Simulation summary

Formula  Space group  Functional  net magnetic moment μ [μB/atom]
V2NF  P21/c  DFT (r2SCAN)  0.00
Ni2In-type SrF₂  -  hybrid DFT (HSE06)  0.00
Cs2CdHf2O6  I4/mmm  hybrid DFT (HSE06)  0.00
trigonal Ba₂C₂O  P3̄m1  DFT (r2SCAN)  0.00